First-principles data

Q: What does the study of a defect (r²SCAN, against HSE06's band edges) give for the Li_i defect in rhombohedral Zn3BeS4 (R3m, No. 160)?
A: The defect's formation energy in mid-gap, under the growth that favours it is 0.84 eV and the interstitial's formation energy in mid-gap, from its element is -0.44 eV.

Task: estimate the r²SCAN+rVV10 result for CuInSeS (I212121).
Answer: volume 22.5 Å³/atom

Task: estimate the r2SCAN meta-GGA result for orthorhombic Zr5Ge4 (Pnma, No. 62).
Answer: mean energy of a set of vacancies 2.09 eV

Task: estimate the r²SCAN+rVV10 result for spinel MnRh2O4.
Answer: volume 11.3 Å³/atom

Q: What does r²SCAN+U give for triclinic Ca8InCr7F40 (P-1, No. 2) (remark: the magnetic order is undecided)?
A: The largest atomic moment is 2.38 μB, the magnetisation is 0.04 T and the lead of parallel spins over the best other order is -1 meV per magnetic atom.

Task: estimate the r²SCAN+rVV10 result for the (100) surface of Mg3Hg2Se5 (I-4m2).
Answer: surface energy 0.49 J/m2

Q: What does r2SCAN meta-GGA give for monoclinic cerium tantalate (remark: the magnetic order is undecided)?
A: The largest atomic moment is 0.92 μB, the magnetisation is 0.14 T and the lead of parallel spins over the best other order is 0.0 meV per magnetic atom.

Q: What does GW (G₀W₀@HSE06) give for tetragonal Ag2InGaS4 (I-4, No. 82) (start: HSE06)?
A: The calculated band gap is 2.20 eV.

Q: What does r2SCAN meta-GGA give for the (001) surface of LaNi2In (Pmma)?
A: The adsorption energy of whole H2O in r2SCAN is -0.64 eV.

Q: What does PET-MAD corrected by r²SCAN give for hexagonal Ru2B3 (P63/mmc, No. 194) (temperature: 1600)?
A: The difference between the largest and the smallest expansion along the cell's axes, from 300 K to 1600 K, in dynamics under a potential corrected by DFT is 0.2 10⁻⁶/K.

Q: What does r²SCAN+rVV10 give for tetragonal Mg2CdZn2Se5 (I-4m2, No. 119)?
A: The calculated band gap is 1.98 eV.

Q: What does r²SCAN+rVV10 give for CsCl2F (R3m)?
A: The density is 3.49 g/cm³, the energy above competing phases is 33 meV/atom and the cohesive energy is 2.65 eV/atom.

Task: estimate the r2SCAN meta-GGA result for monoclinic Mg2CdSe3 (Cc, No. 9).
Answer: density 4.07 g/cm³, energy above competing phases 4 meV/atom and cohesive energy 3.24 eV/atom

Task: estimate the r2SCAN meta-GGA result for monoclinic La3BiO6 (P21/m, No. 11) (remark: with spin-orbit coupling).
Answer: energy above competing phases 47 meV/atom

Q: What does r²SCAN+rVV10 give for the tetragonal ZrGa2 (118) surface (I41/amd, No. 141)?
A: The work function is 4.19 eV.

Q: What does r2SCAN meta-GGA give for the orthorhombic ytterbium(II) bromide (110) surface (Pbca, No. 61)?
A: The surface energy is 0.34 J/m2.

Q: What does r2SCAN meta-GGA give for Mg16TiSn7Ge8P32 (I-4)?
A: The electronic permittivity by r2SCAN is 8.43.

Q: What does BEEF-vdW, on RPBE's structures give for the orthorhombic Nb7B4C4 (001) surface (Immm, No. 71)?
A: The adsorption energy of H by BEEF-vdW is 0.41 eV, the adsorption energy of OH by BEEF-vdW is -0.56 eV and the adsorption energy of H less that of OH by BEEF-vdW is 0.97 eV.

Task: estimate the r2SCAN meta-GGA result for tetragonal Hf4ZrN4 (I4/m, No. 87).
Answer: surface energy of the lowest termination of the easiest face at the N-rich limit 1.68 J/m² and work function of the lowest termination of the easiest face at the N-rich limit 2.58 eV

Q: What does r²SCAN+rVV10 give for Hg2ZnTe3 (Imm2)?
A: The formation energy is -0.28 eV/atom.

Task: estimate the r2SCAN meta-GGA result for the Ga_i defect in triclinic Zr15N16 (P-1, No. 2).
Answer: binding energy of one added Ga atom -1.63 eV, volume that one added Ga atom takes up -0.3 Å³ and change of the cell's net moment with one Ga atom added 0.00 μB

Task: estimate the r2SCAN meta-GGA result for orthorhombic chromium(II) orthosilicate (Fddd, No. 70).
Answer: net magnetic moment 0.00 μB/atom

Task: estimate the learned potential, on a structure that it relaxed and DFT didn't result for the (111) surface of In4GeSe4 (Pa-3).
Answer: adsorption energy of O by a learned potential, on a structure that it relaxed and DFT didn't 1.79 eV, adsorption energy of S by a learned potential, on a structure that it relaxed and DFT didn't 0.48 eV and adsorption energy of O less that of S by a learned potential, on a structure that it relaxed and DFT didn't 1.311 eV

Task: estimate the r²SCAN+rVV10 result for orthorhombic Nb2SbO6F (Imma, No. 74).
Answer: volume 14.0 Å³/atom